Calculated properties

1. ScNi4As2 [P42/mnm]: r²SCAN magnetic moment 0.00 μB per atom